Simulation summary

## Cd2PCl, (11-20) film, about 9 Å thick (on the ordered crystal's own axes), with Bi for the outermost P
r2SCAN+D3(BJ) results
valence band maximum below the vacuum level: 4.92 eV

## MgSn5O6 in No. 25, free-standing 2D crystal, 1 layer
r2SCAN+D3(BJ) results
remark: doubtful
valence band maximum below the vacuum level: 5.74 eV

## K2PtCl6-type rubidium hexachlorotellurate (111) surface, 18.3 Å film
LAK results
valence band maximum below the vacuum level: 6.29 eV

## GaAlInP3 in P3m1, (11-20) surface, 5.9 Å film
DFT-PBEsol results
valence band maximum below the vacuum level: 5.48 eV

## α-cristobalite germanium dioxide (001) surface in No. 92, 5.5 Å film
DFT-PBE results
valence band maximum below the vacuum level: 8.14 eV

## quartz (silica) in No. 152, (0001) face, 9.1 Å film
DFT-PBEsol results
valence band maximum below the vacuum level: 8.36 eV
experimental value: SiO2 (amorphous): ionisation energy 9.4 eV

## ordered Sn0.5Ge0.5O2 (001) surface in No. 88, 5.4 Å film
DFT-PBEsol results
valence band maximum below the vacuum level: 7.78 eV

## Al3PAs2 (11-20) surface in No. 156, 6.0 Å film
optB88-vdW results
valence band maximum below the vacuum level: 5.62 eV

## ordered Cd0.5Zn0.5S (11-20) surface in No. 160, 3.9 Å film
HSE06@PBE results
valence band maximum below the vacuum level: 6.80 eV

## ordered AlTe0.5Se0.5 in No. 160, free-standing 2D crystal, 3 layers
HSE06@PBE results
remark: doubtful
valence band maximum below the vacuum level: 5.25 eV

## rock-salt lead selenide (001) surface, 18.6 Å film
DFT-r2SCAN results
valence band maximum below the vacuum level: 4.69 eV

## molybdite (molybdenum trioxide), free-standing 2D crystal, 2 layers
r2SCAN+rVV10 results
valence band maximum below the vacuum level: 8.86 eV
experimental value: MoO3 (Pnma): ionisation energy 9.5 eV

## ordered ScTa0.5Nb0.5O4 (001) surface in No. 71, 3.4 Å film
revPBE results
valence band maximum below the vacuum level: 5.92 eV

## GaAl2As3 (11-20) surface in No. 156, 8.0 Å film
DFT-PBEsol results
valence band maximum below the vacuum level: 5.27 eV

## Sn2PbSeTe2 (11-20) surface in No. 156, 8.8 Å film
DFT-PBEsol results
valence band maximum below the vacuum level: 4.57 eV

## hexagonal gallium phosphide (10-10) surface, 10.0 Å film
PBE+D3 results
valence band maximum below the vacuum level: 5.07 eV
experimental value: GaP (F-43m): ionisation energy 6.01 eV